[r²SCAN+rVV10] BaIn2Se4 (Fddd), (001)-oriented surface, top layer half a layer of Ba, then Se: mean surface energy = 0.52 J/m², mean tensile surface stress averaged over directions = -0.1 N/m
[DFT (r2SCAN)] Ni7B3 (P6_3mc), (0001)-oriented surface, top layer Ni (out of 4 Ni), then 3 B and, on the other side, top layer 3 Ni (out of 4 Ni), then 3 Ni: mean surface energy = 2.49 J/m², mean tensile surface stress averaged over directions = 0.3 N/m
[DFT (r2SCAN)] Ru2FeAl (Fm-3m), (111) surface, ending in half a plane of Ru over Al and, on the other side, ending in half a plane of Ru over Fe: mean surface energy = 3.00 J/m², mean tensile surface stress averaged over directions = 1.8 N/m
[r²SCAN+rVV10] Ag2MgSnSe4 (I-42m), (103)-oriented surface, top layer Se, then Sn and, on the other side, top layer Ag, then Se and Mg: mean surface energy = 0.50 J/m², mean tensile surface stress averaged over directions = 0.4 N/m
[DFT (r2SCAN)] Mn3Co (I4/mmm), (101)-oriented surface, top layer Mn, then Co, Mn and Co and, on the other side, top layer Mn, then Mn, Mn, Mn and Co: mean surface energy = 2.16 J/m², mean tensile surface stress averaged over directions = 1.5 N/m
[DFT (r2SCAN)] MnCo2Al3 (P4/mmm), (001)-oriented surface, top layer Al, then Co and, on the other side, top layer Mn, then Al: mean surface energy = 1.85 J/m², mean tensile surface stress averaged over directions = 1.4 N/m
[DFT (r2SCAN)] Ba3Sc2Cr2As2O5 (I4/mmm), (001) surface, ending in half a plane of Ba over As and, on the other side, ending in half a plane of Ba over 2 O: mean surface energy = 0.98 J/m², mean tensile surface stress averaged over directions = 0.4 N/m
[DFT (r2SCAN)] Ca6In2O (Fm-3m), (100)-oriented surface, top layer Ca, then 2 In and, on the other side, top layer Ca4O, then Ca: mean surface energy = 0.67 J/m², mean tensile surface stress averaged over directions = -0.1 N/m
[DFT (r2SCAN)] CaAuSn (Imm2), (001)-oriented surface, top layer Ca, then 2 Au and, on the other side, top layer Ca, then 2 Sn: mean surface energy = 0.90 J/m², mean tensile surface stress averaged over directions = 0.5 N/m
[DFT (r2SCAN)] Mg2NiCu3 (R-3m), (10-11)-oriented surface, top layer Mg, then Cu and, on the other side, top layer NiCu2, then Mg: mean surface energy = 1.53 J/m², mean tensile surface stress averaged over directions = 0.8 N/m
[r²SCAN+rVV10] Er6MnBi2 (P-62m), (0001)-oriented surface, top layer Er3Mn, then Er3Bi2 and, on the other side, top layer Er3Bi2, then Er3Mn: mean surface energy = 1.29 J/m², mean tensile surface stress averaged over directions = 1.2 N/m
[DFT (r2SCAN)] BaNb4O6 (P4/mmm), (101)-oriented surface, top layer NbO2, then BaNb and, on the other side, top layer NbO2, then NbO2 and BaNb: mean surface energy = 1.82 J/m², mean tensile surface stress averaged over directions = 1.4 N/m